At the r2SCAN+rVV10 level, the etch step (*O)2SiF2 + CF4(g) → (*O)SiF3 + *OCF3 (CF4 breaking the Si-O back bond; once the site has reacted with 1 HF) on α-cristobalite SiO2(101) surface with 4.9 single silanols/nm² (cell area 1.63 nm²) (remark: so low a frequency is only rough) shows a TS imag. freq. (lower limit) of 194 cm-1. At the r2SCAN+rVV10 level, the reaction Si2H6(g) + H* → SiH3* + SiH4(g) (exchange with a surface group; the molecule's Si atom gives one of its own H atoms to the leaving group, and takes the surface's) at a surface Si atom on Si(001)-(2×1):H with a single Ge atom directly beneath the reaction site (2.36 nm² supercell) shows a lower-bound estimate of the transition structure's imaginary frequency of 58 cm-1. According to r2SCAN+rVV10, the etch step (*Si)2Si(OH)2 + H2O(g) + H2O(g) → (*Si)Si(OH)3 + *SiH + H2O(g) (H2O breaking the Si-Si back bond, with a second H2O as the proton's relay; once the site has reacted with 1 H2O) on Si(100)-(2×1) passivated with one H per dimer atom (two per dimer) (1.18 nm² supercell) has a lower-bound estimate of the imaginary harmonic frequency at the transition state of 101 cm-1. According to r2SCAN+rVV10, the reaction C6H6N* + H2 → aniline + H* at a full inhibitor layer of aniline (bound by aniline → C6H6N* + ½ H2; 2.6 per nm²) on bare Mo(110) (1.54 nm² cell) has a minimum possible magnitude of the transition state's imaginary frequency of 1101 cm-1 and a ZPE(TS) − ZPE(separated reactants) of 0.09 eV. At the r2SCAN+rVV10 level, the etch step (*N)2(*NH)SiF + HCl(g) → (*N)2SiClF···*NH2 (HCl adding across the Si-N back bond (to *NH)) on β-Si3N4(0001) with 6.0 F and 6.0 NH per nm² (1.50 nm² cell) (remark: so low a frequency is only rough) shows a TS imag. freq. (lower limit) of 140 cm-1. According to r2SCAN+rVV10, the etch step (*Ge)(*GeH)2GeH + H2O(g) + NH3(g) → (*Ge)(*GeH)2Ge(OH) + H2(g) + NH3(g) (H2O replacing H, with NH3 as the proton's relay) on H-Ge(110) surface with each top Ge atom singly terminated (cell area 1.36 nm²) has a TS imag. freq. (lower limit) of 514 cm-1. At the r2SCAN+rVV10 level, the reaction O-H* + hexyne → O-(hexyne·H)* (hexyne = 3-hexyne) on Cu2O(100) with 5.6 bridging OH per nm² (a model of copper's native oxide) (1.43 nm² cell) shows a minimum possible magnitude of the transition state's imaginary frequency of 105 cm-1 and a ZPE(TS) − ZPE(separated reactants) of -0.03 eV. At the r2SCAN+rVV10 level, the reaction C5H7O2* + NH3 → Hacac + NH2* at a full inhibitor layer of acetylacetone (enol) (bound by Hacac → C5H7O2* + ½ H2; 2.7 per nm²) on clean W(110) surface (surface cell area 1.48 nm²) shows a minimum possible magnitude of the transition state's imaginary frequency of 1111 cm-1 and a ZPE(TS) − ZPE(separated reactants) of 0.00 eV.